First-principles data

Q: What does r²SCAN+rVV10 give for the (100) surface of wurtz-stannite AgCd2GaSe4 in Pmn21 (ending in Se over 2 Cd, from the bulk band edges)?
A: The IP is 5.82 eV.

Task: estimate the HSE06 result for the (201̄) SrNb₂O₆ surface in C2/m (outermost layer O, subsurface Nb, from the bulk band edges).
Answer: IP 10.43 eV

Q: What does HSE06 give for the (001) YAgSe₂ surface in P2₁2₁2₁ (outermost layer Se, subsurface YAg, Se and Se, from the bulk band edges)?
A: The IP is 6.26 eV.

Task: estimate the HSE06 result for the (110) ordered Sn₀.₅Ge₀.₅O₂ surface in Cmmm (outermost layer O, subsurface Ge, from the bulk band edges).
Answer: IP 8.95 eV

Q: What does HSE06 give for the (100) Ba₃Si₄ surface in P4₂/mnm (outermost layer a half layer of Ba, subsurface Si, from the bulk band edges) (remark: The ionisation energy lies outside the usual range, so it may be wrong)?
A: The IP is 1.87 eV.

Task: estimate the r²SCAN+U result for the (100) cubic RbNiF₃ surface (outermost layer RbF, subsurface NiF₂, from the bulk band edges).
Answer: IP 5.66 eV

Task: estimate the HSE06 result for a (100)-oriented surface of piemontite (Ca₂MnAl₂Si₃O₁₂(OH)) (outermost layer Ca, subsurface O, O and O, from the bulk band edges).
Answer: IP 6.21 eV

Q: What does HSE06 give for the (110) Ba₃P₂ surface in Ia3̄ (outermost layer P, subsurface 2 Ba, from the bulk band edges)?
A: The IP is 3.30 eV.

Q: What does HSE06 give for the (314̄2) Sr₇Zr(BO₃)₆ surface in R3̄ (outermost layer 2 O, subsurface O, from the bulk band edges)?
A: The IP is 6.65 eV.

Task: estimate the r2SCAN result for the (100) surface of Cu2MgSiSe2S2 in C2 (ending in half a plane of Cu over SeS, from the bulk band edges).
Answer: IP 4.92 eV

Q: What does HSE06 give for the (101̄) double perovskite Sr₂YTaO₆ surface (outermost layer O, subsurface O and O, from the bulk band edges)?
A: The IP is 6.89 eV.

Q: What does HSE06 give for the (210) Sr₃NF₃ surface in Pm3̄m (outermost layer F (out of SrF₂), subsurface SrF (out of Sr₂NF) and SrF₂, from the bulk band edges)?
A: The IP is 3.52 eV.